First-principles data

## wurtzite GaN
DFT (PBE) results
calculated smallest direct gap: 1.712 eV
measured: band gap 3.39 eV (bulk)

## WMoO<sub>6</sub> (space group P4cc), -1% equibiaxial strain in (110)
DFT (PBEsol) results
strain normal to the (110) plane: -0.439 %

## InBSb<sub>2</sub> (space group P3m1)
revPBE+SOC results
calculated band gap: 0.00 eV

## NZP-type CaTi<sub>4</sub>P<sub>6</sub>O<sub>24</sub>, uniaxial strain ∥ [0001]: +2.25%, transverse dimensions constant
PW91 results
remark: doubtful
mean electron effective mass: 7.94 m_e